Calculated properties

Calculations on the O_P–H_i pair in zinc-blende gallium phosphide in F-43m (charge state +2) with r2SCAN (remark: such values missed their lab check, which had only other elements; one k-point can split like atoms by about 0.3 eV) yield an initial-state Ga 2p binding-energy shift from the perfect crystal (mean over 2 atoms 2.2 Å from the defect's centre) of 1.06 eV, an initial-state Ga 2p binding-energy shift from the perfect crystal (one atom 2.9 Å from the defect's centre) of 1.30 eV, an initial-state P 2p binding-energy shift from the perfect crystal (mean over 2 atoms 3.2 Å from the defect's centre) of 0.50 eV, an initial-state P 2p binding-energy shift from the perfect crystal (one atom 3.3 Å from the defect's centre) of 0.80 eV, an initial-state Ga 2p binding-energy shift from the perfect crystal (one atom 3.7 Å from the defect's centre) of 1.31 eV and an initial-state Ga 2p binding-energy shift from the perfect crystal (one atom 3.8 Å from the defect's centre, the lower in value of 2 sorts there) of 0.41 eV.